Within TASK, interstitial O near the a-ZrO2/a-Al2O3 interface (interface 2, 4.4 Å into a-ZrO2, charge +2: bonded to 2 O + 1 Zr, charge -2: bonded to 3 Zr) (remark: one site in one model; the glass itself may hold the carrier; the same calculation in HSE06 missed its lab check) is found to have a (+1/0) charge transition level above the VBM of amorphous ZrO2 of 0.43 eV.